Computed values

Calculations on gaseous Fe(triaz)2 (triaz: 1,3-diisopropyltriazenido) with ωB97M-V//PBE0-D3(BJ) yield an energy of the triplet relative to the quintet of 27.8 kJ/mol.